BaFScTe2 [P4/mmm] by WC => C44 27.43 GPa, Poisson's ratio (Voigt–Reuss–Hill average) 0.248, longitudinal wave speed cL in a polycrystal 4.305 km/s, transverse wave speed cT in a polycrystalline solid 2.491 km/s, elastic Debye temperature θD 272.4 K